We ran HSE06 hybrid DFT on niobium dioxide (NbO2) [C2/m, monoclinic] and found that its calculated band gap is 0.00 eV. When NbO2 (I41/a) is measured, the band gap is 0.88 eV. We ran SG4 on BaSrNi4 [Immm] and found that its calculated band gap is 0.00 eV. When NaLiCdI4 [P2/m, monoclinic] is calculated with HSE06 hybrid DFT, the calculated band gap is 3.31 eV. We ran N12-SX on Hf2GeAs3 [P-4m2, tetragonal] and found that its calculated band gap is 0.00 eV. We ran DFT-LDA on NaAg2PoF [P4/mmm, tetragonal] and found that its calculated band gap is 0.00 eV. When Mg3Y3IrSi2 [P-62m] is calculated with GAM, the calculated band gap is 0.00 eV. When Zn2GeTe4 [I-42m] (+1.5% uniaxial strain along [100]) is calculated with HSE06 hybrid DFT, the calculated band gap is 1.36 eV. When MgCdS2 [I41/amd] is calculated with HSE06 hybrid DFT, the calculated band gap is 1.84 eV. We ran DFT-LDA on KNa4I5 [R-3m] and found that its calculated band gap is 3.62 eV. We ran optB86b-vdW on Cd5HgSTe5 [P3m1, trigonal] and found that its calculated band gap is 0.00 eV. We ran DFT (PBEsol) on zinc-blende aluminum phosphide [F-43m, cubic] (biaxially strained by -2.4% in the (111) plane) and found that its calculated band gap is 1.22 eV. When unstrained AlP (zincblende, F-43m) is measured, the band gap is 2.52 eV (300 K, indirect). We ran HSEsol on C15b MgYNi4 and found that its calculated band gap is 0.00 eV.